Q: What does r2SCAN+rVV10 give for Sr2BiGaS5 [#36]?
A: The highest phonon frequency is 393 cm-1, the highest longitudinal phonon frequency at gamma is 393 cm-1, the mean phonon frequency is 175 cm-1, the Debye temperature of the mean phonon frequency is 336 K, the widest phonon gap is 31 cm-1 and the zero point energy is 32.6 meV/atom.

Q: What does r2SCAN+U give for BiCrSbO6 [P42nm] (remark: may be too low, without LO-TO splitting)?
A: The highest phonon frequency is 716 cm-1.

Task: estimate the r²SCAN result for ζ′-Au5Sn.
Answer: highest phonon frequency 133 cm-1, mean phonon frequency 72 cm-1, Debye temperature of the mean phonon frequency 138 K, widest phonon gap 0 cm-1, zero point energy 13.3 meV/atom and isochoric specific heat at 298 K 0.134 J/(g K)

Task: estimate the r²SCAN result for Cu2GaAlS4 [I-4].
Answer: highest phonon frequency 469 cm-1, highest longitudinal phonon frequency at gamma 469 cm-1, mean phonon frequency 235 cm-1, Debye temperature of the mean phonon frequency 450 K, widest phonon gap 48 cm-1 and zero point energy 43.7 meV/atom

Q: What does r2SCAN+U give for AgCrF6 [#2]?
A: The highest phonon frequency is 722 cm-1, the highest longitudinal phonon frequency at gamma is 722 cm-1, the mean phonon frequency is 294 cm-1, the Debye temperature of the mean phonon frequency is 563 K, the widest phonon gap is 26 cm-1 and the zero point energy is 54.6 meV/atom.

Task: estimate the r²SCAN result for calcite-type AlBO3.
Answer: highest phonon frequency 1452 cm-1, highest longitudinal phonon frequency at gamma 1452 cm-1, mean phonon frequency 616 cm-1, Debye temperature of the mean phonon frequency 1182 K, widest phonon gap 292 cm-1 and zero point energy 114.5 meV/atom

Task: estimate the r2SCAN+rVV10 result for In4As3P [#215].
Answer: highest phonon frequency 317 cm-1, highest longitudinal phonon frequency at gamma 314 cm-1, mean phonon frequency 162 cm-1, Debye temperature of the mean phonon frequency 310 K, widest phonon gap 71 cm-1 and zero point energy 30.0 meV/atom

Task: estimate the r²SCAN result for Mg3Al2Si3O12 [#230].
Answer: highest phonon frequency 1069 cm-1, mean phonon frequency 484 cm-1, Debye temperature of the mean phonon frequency 928 K, widest phonon gap 147 cm-1, zero point energy 90.0 meV/atom and isochoric specific heat at 298 K 0.807 J/(g K)
In experiments on it, the Debye temperature is 788 K (pyrope, 298 K, from elastic constants, from room-temperature elastic moduli).

Q: What does r²SCAN give for double perovskite Sr2InSbO6?
A: The highest phonon frequency is 741 cm-1, the mean phonon frequency is 311 cm-1, the Debye temperature of the mean phonon frequency is 597 K, the widest phonon gap is 54 cm-1, the zero point energy is 57.9 meV/atom and the isochoric specific heat at 298 K is 0.397 J/(g K).

Q: What does r2SCAN+rVV10 give for Mg2CdTe3 [#9]?
A: The highest phonon frequency is 281 cm-1, the highest longitudinal phonon frequency at gamma is 281 cm-1, the mean phonon frequency is 141 cm-1, the Debye temperature of the mean phonon frequency is 270 K, the widest phonon gap is 85 cm-1 and the zero point energy is 26.2 meV/atom.

Task: estimate the r²SCAN result for hexagonal TaSi2.
Answer: highest phonon frequency 417 cm-1, mean phonon frequency 260 cm-1, Debye temperature of the mean phonon frequency 499 K, widest phonon gap 18 cm-1, zero point energy 48.4 meV/atom and isochoric specific heat at 298 K 0.274 J/(g K)
Experiment gives it a Debye temperature of 465 K (calorimetric, low-temperature specific heat).

Q: What does r2SCAN+U give for Sr8V6O19 [#5]?
A: The highest phonon frequency is 878 cm-1, the highest longitudinal phonon frequency at gamma is 876 cm-1, the mean phonon frequency is 315 cm-1, the Debye temperature of the mean phonon frequency is 605 K, the widest phonon gap is 97 cm-1 and the zero point energy is 58.6 meV/atom.